Pd4 cluster adsorbed on monolayer WSe2, most favorable lying-down configuration
functional: r2SCAN+rVV10
shortest Pd-Pd distance within the cluster: 2.71 Å
shortest distance to a surface Se atom: 2.44 Å
net Bader charge on the cluster: 0.04 e
net Hirshfeld spin moment on the cluster: 0.0 μB
adhesion energy against the free cluster frozen in this shape (positive if bound): 4.23 eV

reactant complex of the gas-phase abstraction Ni(dmap)2 + H → Ni(CH3N(CH3)CH2C(CH3)O)(dmap) + H2, doublet; dmap: 1-dimethylamino-2-propoxide
functional: ωB97X-D3(BJ)
entropy at 298 K and 1 bar relative to the separated reactants: -85.6 J/(mol K)
Ni-H distance (additional bond between the two reactants): 1.44 Å
Ni-H Mayer bond order (additional bond between the two reactants): 0.91
total Hirshfeld charge on the first reactant's atoms: 0.04 e
net spin population on the first reactant's atoms: 0.96

reaction of MoOCl4 with SiH4 to form MoO(SiH3)Cl3 and HCl in the gas phase
functional: PW6B95-D3(BJ)//ωB97X-D3(BJ)
remark: not checked against measurements
reaction enthalpy at 298 K: 25.5 kJ/mol

gas-phase dissociative ionization e⁻ + SiMe2(tBu) → SiMe(tBu)⁺ + CH3 + 2 e⁻
functional: ωB97M-V//ωB97X-D3(BJ)
remark: not checked against measurements
thermochemical threshold energy at 0 K: 10.04 eV

diamond cubic Si, interstitial technetium atom, charge -1, spin 1, about Td symmetry, nucleus: Si with 4 Si at 2.35 to 2.36 Å, 8.17 Å from the atom with the most spin, mean of 12 alike
functional: HSE06
remark: sensitive to the k-mesh; the isotropic part lacks core polarization
principal ²⁹Si hyperfine value (smallest in size): -2.23 MHz
principal ²⁹Si hyperfine value (middle in size): -2.25 MHz
principal ²⁹Si hyperfine value (largest in size): -2.83 MHz

amorphous InGaZnO4 (a-InGaZnO4), Zn atom (bonded to 4 O; 3.46 Å from the defect) at an O vacancy holding one H (charge +1; as H on metal; the missing O was bonded to 1 Ga and 2 Zn; nearest metals Zn at 1.8 Å, Zn at 2.6 Å, Ga at 3.5 Å, Zn at 3.6 Å and Zn at 3.6 Å)
functional: r²SCAN
remark: such values missed their lab check; a learned potential made the glass; includes a lasting rearrangement of the glass
quadrupole coupling C_Q of ⁶⁷Zn: -24.6 MHz
field-gradient asymmetry η: 0.89

bixbyite In2O3 (space group Ia-3), Mg on In's site next to a vacancy of In, charge 0, spin 1, on the In site with 6 O at a mean 2.18 Å and the In site with 6 O at a mean 2.19 Å, about C1 symmetry, nucleus: O with 3 In at 2.06 to 2.15 Å, 3.61 Å from the atom with the most spin
functional: HSE06
isotropic ¹⁷O hyperfine coupling a: -2.60 MHz
axial ¹⁷O hyperfine coupling b (A∥ = a + 2b): -2.44 MHz
quadrupole coupling eQVzz/h of ¹⁷O: 5.88 MHz
field-gradient asymmetry η: 0.40
net spin on the atom (in its Voronoi cell): 0.025 electrons
net s spin on the atom (in its PAW sphere): 0.001 electrons

gaseous PdF4⁺, doublet, in loosely held pieces, cation of: palladium tetrafluoride
functional: B2GP-PLYP-D3(BJ)//ωB97X-D3(BJ)
remark: a ground state's spin is unsure
electronic energy of the quartet relative to the doublet: 0.80 eV

H-covered GaN(0001), with one Al atom in the nearest like top site that isn't bonded to the site, reaction H* + H* → H2(g) (recombinative desorption) at two neighbouring top atoms (Ga-H and Ga-H), H on three top atoms in four, 1.05 nm² cell
functional: HSE06-D3(BJ)//r2SCAN+rVV10
remark: not checked against measurements
reaction energy (to the separated products): 2.55 eV
reaction energy (to the adsorbed products, before desorption): 2.30 eV
desorption energy of the gaseous product: 0.25 eV

complexed product pair [MoF4···Si(O)(NH2)3] from the reaction of MoOF4 with Si(NH2)3 in the gas phase, doublet; second reactant: a molecular model of a K centre, which is a threefold Si with an unpaired electron; surface modeled: silicon nitride
functional: ωB97M-V//ωB97X-D3(BJ)
remark: not checked against measurements
enthalpy at 298 K relative to the separated reactants: -358.6 kJ/mol

Hf0.5Zr0.5O2 (polar orthorhombic, Pca2_1) co-doped with La on 6.25% and Ga on 6.25% of cation sites, with charge-compensating vacancies on 3.12% of the O sublattice, unstressed, disorder represented by a single Hf14Zr14La2Ga2O62 quasirandom cell
functional: HSE06 on r2SCAN+rVV10 geometries
remark: not checked against measurements
calculated band gap (counting any defect levels): 4.99 eV

hydroxylated α-Al2O3(0001) slab bearing 15.3 bridging OH per square nanometer of surface, band of the symmetric C-H stretch of CH3 bonded to Si (3 modes per cell) at the reacting site after the step O-H* + SiMe3(NMe2) → O-SiMe3* + HNMe2, cell area 1.4 nm²
functional: PBEsol
remark: such values missed their lab check in r2SCAN+rVV10; the product may have lower forms
harmonic wavenumber (intensity-weighted mean): 2935 cm-1

O vacancy filled by one H in amorphous In-Ga-Zn oxide, In:Ga:Zn atomic ratio 1:1:2
functional: r²SCAN
remark: a learned potential made the glass; not checked against measurements
standard deviation over sites of the lowest single-hop barrier (charge +1, from H on metal to a hydroxyl): 0.30 eV
standard deviation over sites of the lowest single-hop barrier (charge +1, H moves among the metals): 0.71 eV

hydroxylated α-cristobalite SiO2(101) (4.9 OH/nm², single silanols), etch step (*O)2HfF2 + HF(g) → (*O)HfF3 + *OH (HF breaking the Hf-O back bond; once the site has reacted with 1 HF; Hf in place of the reacting Si atom; the site also has a dative bond to *OH), 1.63 nm² surface cell
functional: RPBE//r2SCAN+rVV10
remark: not checked against measurements
adsorption energy before reaction (negative if bound): -0.16 eV
reaction energy (from the separated reactants to the product): -0.12 eV

SrTiO3–CaHfO3 perovskite superlattice with (110) orientation, 1/1 cation-layer stacking, stress-free
functional: HSE06 on r2SCAN+rVV10 geometries
remark: not checked against measurements
energy relative to 0.5 perovskite SrTiO3 + 0.5 perovskite CaHfO3: 89.6 meV per formula unit

the aqueous cleavage of the B-O bond of B(OH)2-OSi(OH)3 (a cluster model of borosilicate glass) by HF with H3O⁺, 3 further explicit waters, etchant at 1 mol/L, its parts already together, associative path
functional: LC-ωPBE-D3(BJ)/SMD//B3LYP-D4
remark: this method missed its lab check
Gibbs energy barrier at 25 °C (largest rise from the reactants or any minimum reached first): 51.6 kJ/mol
log10 of the Eyring rate per bond in s⁻¹ (25 °C, 1 mol/L of preassociated etchant): 3.8

interstitial H near the interface of SiO2 on Si0.75Ge0.25(001) strained to Si, 0.4 Å into the amorphous SiO2 from interface 1, bonded to 1 Si at charge +1, bonded to 1 Si at charge -1
functional: TASK
remark: one site in one model; includes a wider rearrangement of the stack; the same calculation in HSE06 missed its lab check
transition level above valence band of Si0.75Ge0.25 (+1/-1): 0.58 eV

α-quartz GeO2 (space group P3121), diffusion of the N_{O}-Va_{O} complex, path: the lowest for long-range travel, charge -1
functional: r²SCAN
remark: a rival form or path lies close; depends on the cell's size; it may have changed its form; not checked against measurements
migration barrier at -2% biaxial strain in the (001) plane: 3.388 eV

substitutional W at the Co site 4.3 Å below the Co/Si-terminated CoSi(100) surface
functional: RPBE on rescaled rev-vdW-DF2 geometries
remark: the same calculation in rev-vdW-DF2 missed its lab check on pure metals; the clean slab may be magnetic
substitution energy (W taken from solid W, Co returned to ferromagnetic solid Co): 2.30 eV

isolated neutral Ti–Fe atom pair, lowest-energy electronic solution found, head-on encounter, energy as ECM
functional: scalar-relativistic PBE0
remark: not checked against measurements
distance of closest approach (at 1000 eV): 0.507 Å
distance of closest approach (at 3000 eV): 0.3409 Å

Al(CH3)3(ads) → Al(CH3)2(ads) + CH3(ads) on Al3Sc(111) (Al/Sc termination, Al precoverage 16.4 nm⁻²), surface cell area 1.16 nm²
functional: r2SCAN+rVV10//rev-vdW-DF2
remark: the same calculation in rev-vdW-DF2 missed its lab check on clean surfaces' barriers; the surface itself rearranges; the layer rearranges into a lower form than its reference; an adsorbed state may be short-lived; only an estimate, as no saddle converged
reverse activation barrier from the separately adsorbed products: 0.11 eV

bare molybdenum(110), reaction SiH2(NEt2)2 → SiH(NEt2)2* + H* (SiH2(NEt2)2 = bis(diethylamino)silane) at a full inhibitor layer of butanethiol (bound by BuSH → C4H9S* + ½ H2; 5.9 per nm²), less one molecule per cell,, 1.54 nm² supercell
functional: rev-vdW-DF2//r2SCAN+rVV10
remark: not checked against measurements; from a constrained structure, not a true saddle
transition-state energy (relative to the separated reactants): 4.72 eV
activation barrier (from the adsorbed state): 5.22 eV

Ge dangling bond backed by two Si and one Ge near the interface of SiO2 on relaxed Si0.25Ge0.75(001), 1.4 Å into the Si0.25Ge0.75 from interface 1, total charge 0, reaction: Ge• + H2O → Ge-OH + H
functional: r²SCAN
remark: one path at one site in one model; the released atom ends up bonded, not free; not checked against measurements
forward barrier: 1.46 eV
reverse barrier: 0.96 eV
reaction energy (final less initial state): 0.50 eV

elementary step SiH2N(CH3)2* → N(CH3)2* + SiH2* on the Ru/Si-terminated (110) surface of RuSi in the CsCl structure type
functional: rev-vdW-DF2
remark: the saddle has no imaginary mode on a rigid slab
N-Si distance in the transition state (breaking bond): 3.37 Å
net Bader charge on the adsorbate in the transition state: -0.46 e
zero-point correction to the forward barrier: -0.08 eV